Calculated properties

formula  space group  system  method  remark  isotropic hyperfine interaction with the ²⁹Si nucleus [MHz]  anisotropic part b of the silicon-29 hyperfine interaction (where A∥ = a + 2b) [MHz]
diamond cubic Si  Fd-3m  Pt on Si's site next to interstitial Na, charge 0, spin 1/2, about C1 symmetry, nucleus: Si with 3 Si at 2.28 to 2.50 Å, 1 Pt at 2.37 Å and 1 Na at 2.56 Å, 2.37 Å from the atom with the most spin  HSE06 hybrid DFT  the ground state is unsure; the isotropic part lacks core polarization  -26.4  -4.81
4H-SiC  -  complex formed by a B-on-Si substitution and a Ge-on-Si substitution, 4H polytype, charge 0, spin 1/2, on the hexagonal site of Si and the hexagonal site of Si, about C1 symmetry, nucleus: Si with 4 C at 1.86 to 1.89 Å, 1.86 Å from the atom with the most spin, the higher in isotropic coupling's size of 2 such  HSE06 hybrid DFT  the isotropic part lacks core polarization  26.8  0.73
beta-Si3N4  -  complex formed by a Ge-on-Si substitution and a Mg-on-Si substitution, charge -1, spin 1/2, about Cs symmetry, nucleus: Si with 4 N at 1.72 to 1.73 Å, 1.73 Å from the atom with the most spin  r²SCAN on HSE06 geometries  the isotropic part lacks core polarization  28.2  0.36